Relaxed structures from a DFT study of an O vacancy near the interface of orthorhombic Hf0.5Zr0.5O2(100) on amorphous Al2O3

They can include metastable forms and reference structures, such as a clean host or a free molecule. Learned potentials proposed many of the starting structures, and made any amorphous part.

A reaction's end (Al54HHf25O180Zr25, charge +1), relaxed in r2SCAN:
285
Lattice="11.3069 0 0 0.0483 11.343 0 0 0 24.4208" pbc="T T T"
O 7.116 3.955 0.021
O 6.204 1.589 0.074
O 8.621 6.127 0.149
O 3.619 8.182 0.104
O 7.506 8.713 0.122
O 4.492 10.774 0.089
O 1.389 3.408 0.157
O 4.698 4.479 0.217
O 10.081 10.086 0.371
O 9.01 2.179 0.504
O 11.132 6.455 0.511
O 1.82 10.983 0.518
Zr 6.435 11.083 0.923
Zr 4.143 6.384 1.043
Zr 1.916 1.647 1.125
Zr 8.871 4.251 1.132
Zr 11.104 8.328 1.218
Hf 5.547 3.034 1.444
Hf 1.076 5.067 1.405
Hf 9.883 0.616 1.536
Hf 7.55 7.214 1.496
Hf 3.258 9.729 1.453
O 3.794 1.814 1.797
O 8.178 10.945 1.965
O 10.654 4.041 2.07
O 1.555 8.588 2.059
O 5.934 6.165 2.224
O 9.448 7.917 2.411
O 0.42 1.13 2.488
O 7.316 3.403 2.546
O 2.8 5.631 2.517
O 5.099 10.201 2.461
O 6.075 1.208 2.69
O 3.873 7.991 2.728
O 1.639 3.385 2.773
O 8.377 5.667 2.79
O 10.592 10.256 2.846
O 0.382 6.396 3.102
O 7.106 8.532 3.113
O 2.652 10.93 3.121
O 9.403 1.75 3.219
O 4.885 3.929 3.209
Zr 4.36 0.633 3.707
Zr 8.817 9.654 3.694
Zr 11.155 2.882 3.77
Zr 2.119 7.423 3.779
Zr 6.6 5.119 3.851
Hf 7.564 1.834 4.058
Hf 3.078 4.075 4.095
Hf 9.889 6.363 4.064
Hf 5.334 8.647 4.078
Hf 0.81 10.893 4.086
O 3.183 2.012 4.625
O 0.954 8.857 4.649
O 7.721 11.106 4.621
O 10.011 4.33 4.663
O 5.456 6.606 4.7
O 0.158 1.27 5.131
O 2.423 5.811 5.121
O 9.224 8.088 5.09
O 4.696 10.38 5.114
O 6.951 3.52 5.18
O 5.806 1.297 5.364
O 1.315 3.543 5.402
O 8.097 5.826 5.386
O 3.562 8.115 5.378
O 10.364 10.366 5.423
O 8.848 2.005 5.833
O 4.359 4.278 5.836
O 11.134 6.556 5.816
O 6.633 8.84 5.821
O 2.094 11.075 5.837
Zr 1.961 1.782 6.399
Zr 8.766 4.065 6.399
Zr 4.235 6.345 6.391
Zr 11.01 8.629 6.398
Zr 6.529 10.899 6.375
Hf 9.987 0.596 6.726
Hf 5.506 2.861 6.734
Hf 0.973 5.133 6.712
Hf 7.784 7.413 6.701
Hf 3.262 9.693 6.717
O 3.799 1.711 7.311
O 10.595 3.97 7.316
O 6.089 6.269 7.276
O 1.55 8.567 7.291
O 8.324 10.807 7.321
O 0.466 1.098 7.745
O 2.739 5.642 7.709
O 7.272 3.396 7.765
O 9.529 7.934 7.771
O 5.057 10.185 7.782
O 6.161 1.137 8.037
O 8.481 5.645 7.99
O 3.91 7.926 7.996
O 10.672 10.185 8.029
O 1.625 3.369 8.051
O 9.411 1.755 8.498
O 4.917 3.993 8.489
O 0.395 6.274 8.459
O 7.179 8.493 8.502
O 2.709 10.783 8.505
Zr 6.67 5.141 8.988
Zr 2.124 7.377 8.993
Zr 4.411 0.567 9.052
Zr 11.125 2.846 9.056
Zr 8.832 9.696 9.114
Hf 3.115 3.976 9.347
Hf 9.907 6.384 9.348
Hf 5.369 8.596 9.318
Hf 0.834 10.814 9.28
Hf 7.612 1.844 9.421
O 3.207 1.956 9.943
O 5.452 6.561 9.889
O 0.959 8.808 9.918
O 10.12 4.374 10.05
O 7.703 11.162 9.984
O 2.468 5.709 10.238
O 0.213 1.171 10.323
O 7.03 3.587 10.351
O 9.351 8.109 10.437
O 8.081 5.91 10.547
O 4.845 10.261 10.49
O 10.326 10.434 10.644
O 5.733 1.347 10.717
O 1.317 3.46 10.724
O 3.525 8.022 10.664
H 5.932 6.852 11.128
O 8.898 2.016 11.173
O 4.353 4.214 11.237
O 11.123 6.608 11.197
O 2.184 10.903 11.19
Zr 1.901 1.538 11.544
Zr 8.601 4.164 11.661
Zr 3.927 6.201 11.681
Zr 11.125 8.774 11.659
Zr 6.582 10.834 11.711
Hf 0.698 4.989 11.888
Hf 8.058 7.464 11.975
Hf 3.423 9.509 12.096
Hf 10.039 0.62 12.174
Hf 5.329 2.701 12.236
O 5.967 6.871 12.191
O 10.399 4.098 12.719
O 2.23 5.923 12.733
O 8.488 10.688 12.721
O 3.421 1.971 12.797
O 1.558 8.534 12.799
O 0.402 1.65 12.945
O 7.1 3.368 12.979
O 8.318 5.737 13.096
O 5.242 9.683 13.121
O 11.181 10.373 13.109
O 6.071 0.874 13.23
O 9.738 8.106 13.159
O 3.845 7.586 13.408
Al 5.644 7.873 13.837
O 7.415 8.279 13.791
O 9.432 1.941 13.947
O 1.341 3.88 13.916
O 2.929 10.424 13.899
Al 10.964 2.954 13.996
O 4.394 3.862 14.1
Al 2.087 7.153 14.079
Al 8.689 9.538 14.107
Al 2.885 2.94 14.194
Al 1.244 9.942 14.209
Al 7.936 2.739 14.384
O 0.307 6.387 14.525
O 5.937 6.13 14.684
Al 7.69 5.772 14.753
Al 10.205 7.394 14.796
Al 6.396 0.355 14.871
Al 4.207 9.96 15.069
Al 4.483 5.234 15.169
O 2.752 5.834 15.341
O 1.604 8.449 15.295
O 7.768 10.564 15.275
O 8.1 4.168 15.42
Al 0.958 4.958 15.427
O 10.043 9.1 15.416
O 6.982 1.845 15.508
O 5.272 8.538 15.47
O 2.345 2.16 15.576
O 10.804 3.86 15.622
O 0.801 11.012 15.636
O 8.914 6.644 15.737
O 5.056 11.341 15.825
Al 1.656 0.952 16.525
O 3.229 9.956 16.562
Al 11.027 10.018 16.598
Al 9.364 3.994 16.683
O 4.463 4.925 16.918
Al 6.116 8.163 16.993
Al 2.206 8.652 16.973
Al 8.209 10.319 16.975
Al 7.311 2.001 17.21
O 1.18 5.234 17.233
O 9.059 2.338 17.298
O 7.853 8.644 17.332
O 6.649 6.468 17.383
O 9.808 10.931 17.445
Al 2.935 5.67 17.477
Al 4.331 11.028 17.519
Al 8.553 6.903 17.684
O 7.279 0.305 17.753
O 0.455 1.407 17.758
O 3.103 7.393 17.763
O 0.714 9.198 17.814
O 2.79 0.678 17.865
O 6.422 3.227 17.93
Al 5.94 4.877 17.9
O 5.345 9.437 17.915
O 8.968 5.096 17.994
Al 10.098 1.216 18.233
O 10.335 7.165 18.246
Al 0.224 5.869 18.598
O 5.051 0.291 19.031
Al 1.634 1.113 19.184
O 3.117 5.361 19.293
Al 0.04 8.355 19.305
Al 6.894 0.116 19.474
O 1.221 7.022 19.48
Al 4.999 9.25 19.606
O 1.663 2.869 19.742
O 5.851 4.972 19.662
O 7.974 6.834 19.706
O 10.185 2.136 19.784
O 10.844 4.756 19.775
Al 3.063 7.261 19.76
O 3.216 9.227 19.826
O 4.99 7.508 19.859
O 8.77 0.192 20.005
Al 9.032 5.152 19.956
O 0.52 11.205 19.973
O 9.821 8.921 20.129
Al 3.047 3.897 20.237
O 4.44 2.847 20.303
O 8.107 3.716 20.309
Al 6.3 6.486 20.341
O 6.8 1.642 20.364
Al 0.074 3.225 20.417
Al 6.26 3.395 20.434
O 6.432 10.017 20.352
O 2.748 0.569 20.521
Al 4.43 1.097 20.456
Al 8.588 1.994 20.639
Al 2.05 10.259 20.745
Al 10.242 10.61 20.657
O 0.819 8.956 20.968
Al 8.901 7.716 21.139
O 9.306 6.008 21.561
O 3.035 7.184 21.794
O 2.513 4.304 21.931
O 5.004 0.307 21.966
O 7.741 8.719 22.047
O 0.209 2.767 22.121
O 6.413 6.272 22.075
Al 6.324 10.304 22.101
O 6.197 3.536 22.255
O 8.722 2.074 22.408
O 0.463 6.357 22.431
Al 0.275 8.117 22.402
O 2.781 10.108 22.414
O 10.289 10.583 22.407
Al 2.126 5.91 22.636
O 5.293 8.905 22.552
Al 3.589 8.563 22.797
Al 1.79 2.986 22.908
O 9.87 7.999 22.898
Al 3.643 0.146 23.109
Al 6.584 7.792 23.115
Al 7.244 2.5 23.345
Al 10.056 6.009 23.285
O 2.737 1.61 23.387
Al 10.18 2.47 23.421
Al 6.047 4.988 23.392
Al 8.851 9.595 23.401
O 7.44 10.886 23.374
O 10.037 4.231 23.766
O 0.821 8.942 23.823
Al 0.255 10.684 23.808
O 11.158 1.099 24.222
O 5.922 6.687 24.333
O 2.418 5.84 24.365

A reaction's end (Al54HHf25O180Zr25, charge +1), relaxed in r2SCAN:
285
Lattice="11.3069 0 0 0.0483 11.343 0 0 0 24.4208" pbc="T T T"
O 7.112 3.952 0.023
O 6.202 1.587 0.077
O 3.616 8.181 0.103
O 7.501 8.714 0.125
O 4.488 10.773 0.09
O 1.387 3.408 0.161
O 4.695 4.477 0.217
O 8.616 6.127 0.152
O 10.075 10.089 0.371
O 9.006 2.179 0.507
O 11.127 6.456 0.514
O 1.814 10.983 0.523
Zr 6.43 11.08 0.924
Zr 4.137 6.381 1.042
Zr 1.909 1.646 1.129
Zr 8.864 4.251 1.134
Zr 11.096 8.332 1.22
Hf 5.541 3.031 1.445
Hf 1.068 5.067 1.407
Hf 9.875 0.615 1.539
Hf 7.543 7.214 1.498
Hf 3.251 9.726 1.452
O 3.787 1.811 1.8
O 8.171 10.942 1.969
O 10.646 4.038 2.073
O 1.548 8.583 2.059
O 5.928 6.161 2.225
O 9.44 7.915 2.414
O 0.412 1.129 2.494
O 2.792 5.629 2.518
O 5.092 10.197 2.463
O 7.308 3.4 2.552
O 6.067 1.204 2.694
O 3.866 7.987 2.727
O 1.629 3.383 2.776
O 8.368 5.665 2.792
O 10.587 10.251 2.845
O 0.371 6.389 3.108
O 7.098 8.525 3.122
O 2.644 10.925 3.123
O 9.393 1.744 3.226
O 4.876 3.925 3.212
Zr 4.352 0.628 3.708
Zr 8.81 9.651 3.698
Zr 11.142 2.885 3.774
Zr 2.11 7.417 3.777
Zr 6.591 5.115 3.853
Hf 7.553 1.829 4.065
Hf 3.068 4.069 4.096
Hf 9.876 6.361 4.068
Hf 5.324 8.639 4.08
Hf 0.801 10.892 4.085
O 3.171 2.005 4.626
O 0.942 8.854 4.647
O 7.705 11.095 4.627
O 9.991 4.327 4.665
O 5.435 6.594 4.696
O 0.144 1.269 5.136
O 2.41 5.805 5.123
O 9.211 8.086 5.097
O 4.684 10.373 5.114
O 6.936 3.518 5.188
O 5.797 1.288 5.37
O 1.304 3.54 5.402
O 8.083 5.83 5.394
O 3.547 8.107 5.375
O 10.351 10.364 5.418
O 8.831 2.002 5.838
O 4.34 4.264 5.844
O 11.118 6.552 5.82
O 6.611 8.826 5.841
O 2.075 11.072 5.839
Zr 1.954 1.781 6.402
Zr 8.742 4.068 6.412
Zr 4.219 6.332 6.388
Zr 10.999 8.621 6.388
Zr 6.508 10.886 6.381
Hf 9.986 0.604 6.716
Hf 5.493 2.85 6.744
Hf 0.954 5.125 6.716
Hf 7.761 7.402 6.726
Hf 3.243 9.685 6.71
O 3.791 1.676 7.307
O 10.58 3.949 7.303
O 6.073 6.261 7.269
O 1.53 8.554 7.288
O 8.317 10.793 7.318
O 0.462 1.093 7.75
O 2.719 5.641 7.715
O 7.26 3.381 7.778
O 9.514 7.944 7.788
O 5.037 10.164 7.78
O 8.447 5.652 8.002
O 3.879 7.929 7.98
O 10.67 10.189 8.016
O 6.146 1.115 8.052
O 1.617 3.368 8.053
O 9.402 1.725 8.502
O 4.896 3.96 8.488
O 0.357 6.259 8.464
O 2.699 10.765 8.511
O 7.16 8.484 8.571
Zr 6.62 5.131 9.022
Zr 2.082 7.362 9.007
Zr 4.39 0.545 9.056
Zr 11.112 2.845 9.057
Zr 8.877 9.713 9.077
Hf 5.3 8.526 9.303
Hf 0.831 10.813 9.293
Hf 7.604 1.819 9.422
Hf 3.095 3.998 9.357
Hf 9.867 6.382 9.367
O 5.345 6.513 9.812
O 3.208 1.959 9.936
O 0.915 8.801 9.912
O 10.057 4.348 9.995
O 7.699 11.117 10.001
O 0.202 1.171 10.332
O 2.443 5.716 10.252
O 7.004 3.55 10.368
O 9.261 8.114 10.46
O 4.87 10.221 10.501
O 8.052 5.866 10.567
O 3.496 8.054 10.638
O 10.315 10.428 10.628
O 5.722 1.32 10.745
O 1.312 3.468 10.726
H 6.918 8.957 11.111
O 8.883 1.996 11.171
O 4.38 4.244 11.231
O 11.111 6.601 11.187
O 2.183 10.911 11.177
Zr 1.902 1.548 11.541
Zr 4.104 6.282 11.631
Zr 8.633 4.131 11.659
Zr 11.075 8.755 11.664
Zr 6.543 10.901 11.759
Hf 0.81 5.048 11.897
Hf 7.947 7.38 12.012
Hf 3.421 9.52 12.111
Hf 10.039 0.619 12.178
Hf 5.341 2.757 12.226
O 5.936 7.006 12.243
O 10.455 4.115 12.661
O 2.357 5.941 12.728
O 8.467 10.68 12.71
O 3.439 1.977 12.775
O 1.53 8.544 12.787
O 0.408 1.641 12.949
O 7.106 3.402 12.988
O 8.331 5.72 13.12
O 5.256 9.775 13.132
O 11.148 10.367 13.11
O 6.132 0.931 13.246
O 9.712 8.086 13.159
O 3.837 7.702 13.417
O 7.415 8.286 13.827
O 9.431 1.976 13.911
O 1.374 3.89 13.895
Al 5.649 7.857 13.863
O 2.911 10.441 13.897
Al 10.978 2.98 13.96
O 4.427 3.824 14.115
Al 2.122 7.167 14.057
Al 8.702 9.527 14.101
Al 2.902 2.925 14.187
Al 1.229 9.935 14.202
Al 7.93 2.744 14.385
O 0.331 6.38 14.48
O 5.94 6.11 14.719
Al 7.695 5.761 14.781
Al 10.217 7.38 14.778
Al 6.416 0.357 14.885
Al 4.209 9.965 15.054
Al 4.493 5.202 15.181
O 2.774 5.831 15.342
O 1.61 8.443 15.289
O 7.795 10.572 15.274
O 8.111 4.159 15.437
Al 0.982 4.965 15.41
O 10.061 9.084 15.41
O 6.996 1.848 15.524
O 5.281 8.549 15.477
O 2.338 2.151 15.563
O 10.82 3.869 15.596
O 0.797 11.006 15.632
O 8.936 6.633 15.742
O 5.013 0.003 15.816
Al 1.652 0.946 16.52
O 3.236 9.958 16.553
Al 11.033 10.005 16.598
Al 9.392 3.986 16.683
O 4.466 4.904 16.931
Al 6.123 8.164 16.997
Al 2.217 8.65 16.963
Al 8.219 10.316 16.975
Al 7.332 2.006 17.221
O 1.184 5.243 17.222
O 9.081 2.334 17.307
O 7.861 8.641 17.33
O 6.659 6.463 17.386
O 9.818 10.917 17.448
Al 2.942 5.671 17.475
Al 4.337 11.029 17.512
Al 8.567 6.9 17.682
O 7.288 0.304 17.751
O 0.457 1.401 17.76
O 3.115 7.393 17.761
O 0.727 9.194 17.814
O 2.794 0.678 17.858
Al 5.947 4.873 17.907
O 5.352 9.441 17.917
O 6.439 3.225 17.951
O 8.992 5.093 17.994
O 10.343 7.17 18.248
Al 10.103 1.198 18.254
Al 0.231 5.871 18.595
O 5.057 0.296 19.026
Al 1.639 1.113 19.179
O 3.12 5.362 19.293
Al 0.047 8.356 19.305
Al 6.898 0.119 19.469
O 1.229 7.024 19.479
Al 5.005 9.251 19.607
O 1.672 2.869 19.742
O 5.853 4.973 19.668
O 7.982 6.83 19.707
O 10.198 2.143 19.794
O 10.857 4.763 19.78
Al 3.07 7.261 19.758
O 3.223 9.227 19.83
O 4.999 7.509 19.859
O 8.791 0.2 19.984
Al 9.043 5.152 19.957
O 0.524 11.204 19.971
O 9.826 8.92 20.132
Al 3.055 3.898 20.238
O 4.447 2.846 20.303
O 8.114 3.719 20.311
Al 6.308 6.485 20.343
O 6.813 1.638 20.369
Al 0.086 3.23 20.422
Al 6.268 3.392 20.43
O 6.438 10.022 20.353
O 2.751 0.568 20.518
Al 4.432 1.096 20.453
Al 8.599 1.999 20.641
Al 2.054 10.259 20.744
Al 10.249 10.608 20.656
O 0.822 8.957 20.97
Al 8.905 7.715 21.141
O 9.311 6.008 21.566
O 3.039 7.184 21.795
O 2.518 4.305 21.932
O 5.003 0.309 21.965
O 7.743 8.717 22.049
O 0.214 2.772 22.127
O 6.417 6.271 22.078
Al 6.324 10.307 22.102
O 6.202 3.534 22.254
O 8.726 2.073 22.411
O 0.465 6.36 22.435
Al 0.275 8.119 22.405
O 2.781 10.11 22.416
O 10.287 10.585 22.407
Al 2.127 5.912 22.635
O 5.294 8.907 22.552
Al 3.59 8.564 22.797
Al 1.795 2.989 22.913
O 9.87 8 22.902
Al 3.644 0.147 23.109
Al 6.583 7.792 23.116
Al 7.244 2.497 23.347
Al 10.056 6.01 23.288
O 2.736 1.61 23.391
Al 10.182 2.473 23.424
Al 6.046 4.986 23.391
Al 8.848 9.595 23.401
O 7.439 10.886 23.375
O 10.036 4.233 23.772
O 0.817 8.945 23.827
Al 0.251 10.687 23.81
O 11.156 1.101 24.227
O 5.917 6.687 24.333
O 2.413 5.838 24.367

A reaction's end (Al54HHf25O180Zr25, charge +1), relaxed in r2SCAN:
285
Lattice="11.3069 0 0 0.0483 11.343 0 0 0 24.4208" pbc="T T T"
O 7.116 3.943 0.013
O 6.205 1.58 0.071
O 8.616 6.121 0.147
O 3.621 8.178 0.108
O 7.5 8.714 0.132
O 4.494 10.771 0.097
O 1.383 3.404 0.152
O 4.699 4.472 0.218
O 10.083 10.083 0.375
O 9.028 2.173 0.52
O 11.13 6.448 0.513
O 1.822 10.976 0.53
Zr 6.439 11.072 0.922
Zr 4.142 6.377 1.042
Zr 1.914 1.645 1.123
Zr 8.869 4.242 1.127
Zr 11.107 8.323 1.217
Hf 5.545 3.022 1.44
Hf 1.076 5.061 1.402
Hf 9.888 0.605 1.54
Hf 7.549 7.207 1.497
Hf 3.261 9.722 1.458
O 3.792 1.801 1.8
O 8.18 10.935 1.976
O 10.651 4.042 2.079
O 1.56 8.575 2.058
O 5.932 6.154 2.221
O 9.446 7.908 2.403
O 0.424 1.12 2.495
O 7.313 3.39 2.544
O 2.801 5.623 2.517
O 5.102 10.193 2.475
O 6.074 1.196 2.689
O 3.88 7.984 2.735
O 1.638 3.376 2.767
O 8.372 5.654 2.783
O 10.598 10.243 2.849
O 0.387 6.386 3.1
O 7.106 8.514 3.135
O 2.656 10.908 3.139
O 9.403 1.733 3.23
O 4.881 3.916 3.208
Zr 4.361 0.622 3.712
Zr 8.819 9.645 3.693
Zr 11.154 2.872 3.769
Zr 6.591 5.102 3.841
Zr 2.122 7.417 3.779
Hf 9.896 6.339 4.046
Hf 7.56 1.819 4.059
Hf 3.074 4.064 4.093
Hf 5.333 8.635 4.092
Hf 0.813 10.878 4.093
O 3.175 1.998 4.621
O 0.943 8.843 4.645
O 7.71 11.084 4.635
O 10.008 4.311 4.663
O 5.455 6.597 4.697
O 0.15 1.257 5.141
O 2.415 5.802 5.121
O 9.217 8.061 5.074
O 4.701 10.37 5.145
O 6.945 3.507 5.18
O 5.801 1.288 5.36
O 1.313 3.53 5.397
O 8.102 5.796 5.364
O 3.559 8.107 5.38
O 10.349 10.349 5.426
O 8.832 1.985 5.843
O 4.344 4.263 5.835
O 11.118 6.543 5.814
O 2.087 11.061 5.85
O 6.625 8.819 5.882
Zr 1.962 1.774 6.403
Zr 8.756 4.045 6.41
Zr 4.228 6.332 6.396
Zr 11.002 8.611 6.396
Zr 6.522 10.896 6.389
Hf 7.798 7.354 6.644
Hf 10 0.594 6.723
Hf 5.503 2.854 6.733
Hf 0.965 5.117 6.705
Hf 3.266 9.681 6.728
O 6.087 6.23 7.236
O 3.802 1.672 7.301
O 10.588 3.949 7.302
O 1.533 8.566 7.28
O 8.32 10.767 7.341
O 2.723 5.634 7.712
O 0.475 1.1 7.752
O 7.264 3.39 7.773
O 9.488 7.968 7.769
O 5.089 10.143 7.846
O 6.166 1.127 8.031
O 8.455 5.663 7.983
O 3.863 7.926 7.988
O 10.699 10.205 8.028
O 1.619 3.372 8.056
O 0.361 6.274 8.437
O 9.409 1.726 8.496
O 4.894 3.951 8.485
O 2.731 10.764 8.519
O 7.147 8.382 8.583
Zr 6.602 5.144 9.007
Zr 2.073 7.363 8.999
Zr 4.416 0.586 9.061
Zr 11.113 2.85 9.064
Zr 8.933 9.786 9.13
Hf 0.868 10.827 9.303
Hf 7.609 1.861 9.428
Hf 3.095 4.007 9.364
Hf 9.886 6.381 9.353
H 7.428 7.878 9.376
Hf 5.186 8.597 9.422
O 5.332 6.531 9.804
O 3.194 1.962 9.936
O 0.916 8.81 9.907
O 10.054 4.371 9.992
O 7.708 11.169 9.992
O 2.444 5.731 10.25
O 0.208 1.185 10.326
O 7.02 3.594 10.361
O 9.279 8.122 10.417
O 8.033 5.932 10.532
O 4.806 10.293 10.562
O 10.32 10.451 10.634
O 5.735 1.36 10.707
O 1.308 3.483 10.731
O 3.493 8.083 10.65
O 8.898 2.031 11.165
O 4.376 4.242 11.227
O 11.121 6.616 11.176
O 2.146 10.914 11.193
Zr 1.894 1.556 11.549
Zr 4.108 6.272 11.64
Zr 8.616 4.193 11.659
Zr 11.084 8.769 11.669
Zr 6.579 10.87 11.727
Hf 0.803 5.06 11.903
Hf 7.903 7.471 11.98
Hf 10.029 0.652 12.197
Hf 5.341 2.736 12.23
Hf 3.413 9.545 12.158
O 5.91 7.011 12.258
O 10.443 4.139 12.666
O 2.354 5.95 12.73
O 8.481 10.706 12.722
O 3.431 1.985 12.779
O 1.521 8.554 12.795
O 0.403 1.665 12.954
O 7.105 3.404 12.973
O 8.298 5.75 13.09
O 9.704 8.109 13.144
O 11.147 10.387 13.112
O 6.106 0.928 13.23
O 5.229 9.788 13.21
O 3.817 7.72 13.429
O 7.408 8.304 13.833
O 9.43 1.987 13.917
O 1.369 3.903 13.903
Al 5.635 7.879 13.873
O 2.886 10.471 13.915
Al 10.97 3.003 13.962
O 4.42 3.838 14.117
Al 2.114 7.177 14.061
Al 8.698 9.543 14.105
Al 2.899 2.937 14.19
Al 1.211 9.949 14.216
Al 7.922 2.754 14.377
O 0.323 6.392 14.47
O 5.93 6.125 14.724
Al 7.684 5.782 14.754
Al 10.205 7.39 14.762
Al 6.402 0.362 14.866
Al 4.22 9.977 15.043
Al 4.487 5.216 15.182
O 2.765 5.844 15.346
O 1.592 8.453 15.294
O 7.79 10.587 15.277
O 8.096 4.178 15.417
Al 0.975 4.982 15.411
O 10.055 9.092 15.409
O 6.989 1.852 15.512
O 5.271 8.546 15.496
O 2.345 2.152 15.562
O 10.809 3.893 15.593
O 0.783 11.014 15.645
O 8.93 6.638 15.731
O 5.018 0.01 15.827
Al 1.666 0.944 16.518
O 3.235 9.964 16.545
Al 11.026 10.006 16.607
Al 9.372 4.015 16.664
O 4.462 4.915 16.932
Al 6.122 8.169 17.003
Al 2.214 8.66 16.963
Al 8.212 10.33 16.978
Al 7.323 2.011 17.21
O 1.178 5.248 17.223
O 9.075 2.353 17.273
O 7.861 8.652 17.333
O 6.657 6.473 17.393
Al 2.936 5.678 17.475
O 9.816 10.934 17.456
Al 4.339 11.027 17.513
Al 8.561 6.908 17.679
O 7.296 0.319 17.767
O 0.472 1.42 17.752
O 3.102 7.399 17.768
O 0.723 9.197 17.82
O 2.796 0.674 17.863
O 6.437 3.233 17.944
Al 5.945 4.882 17.902
O 5.349 9.442 17.924
O 8.975 5.101 17.991
Al 10.116 1.236 18.2
O 10.338 7.169 18.25
Al 0.223 5.869 18.598
O 5.055 0.292 19.03
Al 1.642 1.109 19.182
O 3.112 5.362 19.293
Al 0.045 8.355 19.309
Al 6.895 0.113 19.483
O 1.219 7.017 19.488
Al 4.994 9.251 19.61
O 1.66 2.864 19.744
O 5.851 4.977 19.663
O 7.976 6.834 19.711
O 10.175 2.12 19.772
O 10.843 4.747 19.77
Al 3.061 7.261 19.76
O 3.214 9.226 19.833
O 4.988 7.508 19.862
Al 9.032 5.149 19.954
O 0.523 11.206 19.978
O 8.747 0.175 20.054
O 9.827 8.918 20.136
Al 3.042 3.896 20.234
O 4.437 2.848 20.296
O 8.11 3.711 20.311
Al 6.301 6.489 20.342
O 6.79 1.643 20.371
Al 0.065 3.211 20.41
Al 6.258 3.396 20.421
O 6.425 10.013 20.359
O 2.754 0.569 20.524
Al 4.436 1.098 20.456
Al 8.582 1.982 20.643
Al 2.05 10.26 20.749
Al 10.24 10.611 20.661
O 0.824 8.954 20.974
Al 8.901 7.713 21.138
O 9.31 6.006 21.561
O 3.036 7.18 21.8
O 2.509 4.298 21.931
O 5.007 0.309 21.972
O 0.2 2.755 22.116
O 6.415 6.273 22.076
O 7.745 8.717 22.054
Al 6.326 10.303 22.105
O 6.185 3.54 22.246
O 8.714 2.072 22.416
O 0.463 6.354 22.435
Al 0.275 8.114 22.404
O 2.781 10.108 22.421
O 10.296 10.577 22.413
Al 2.126 5.905 22.635
O 5.294 8.905 22.56
Al 3.589 8.56 22.8
Al 1.783 2.977 22.902
O 9.871 7.995 22.907
Al 3.647 0.143 23.113
Al 6.584 7.791 23.118
Al 7.221 2.496 23.325
Al 10.056 6.005 23.284
O 2.734 1.605 23.391
Al 10.177 2.463 23.424
Al 6.047 4.987 23.389
Al 8.855 9.591 23.402
O 7.443 10.881 23.38
O 10.038 4.226 23.768
O 0.824 8.936 23.827
Al 0.259 10.678 23.81
O 11.165 1.093 24.225
O 5.921 6.683 24.334
O 2.418 5.834 24.366
